Task: estimate the PBEsol result for Nb2GaC MAX phase (space group P63/mmc) (-1.5% biaxial strain in the (0001) plane) (remark: without LO-TO splitting).
Answer: top optical phonon 670 cm-1

Task: estimate the rVV10 result for Na2ScO6Br (space group R-3) (remark: without LO-TO splitting).
Answer: top optical phonon 651 cm-1

Q: What does r²SCAN give for trigonal RbSrTlCl6 (space group P312, No. 149) (remark: without LO-TO splitting)?
A: The top optical phonon is 241 cm-1.

Q: What does r²SCAN give for Li4CuNCl2 (space group Immm) (remark: without LO-TO splitting)?
A: The top optical phonon is 799 cm-1.

Q: What does r²SCAN give for In$_2$AlGaP$_3$As (space group Cm) (-1% (010) biaxial strain) (remark: without LO-TO splitting)?
A: The top optical phonon is 407 cm-1.

Task: estimate the PBEsol result for ScTiAg8 (space group P4/m) (remark: without LO-TO splitting).
Answer: top optical phonon 223 cm-1

Q: What does MACE-MPA-0+D3(BJ) (machine-learned potential) give for In$_3$GaSe$_4$ (space group R3m) (ε_[11-20] = -0.8%, uniaxial) (remark: without LO-TO splitting)?
A: The top optical phonon is 253 cm-1.

Q: What does PET-OMat-S (machine-learned potential) give for ThNBr (space group P4/nmm) (-1.5% (001) biaxial strain) (remark: without LO-TO splitting)?
A: The top optical phonon is 595 cm-1.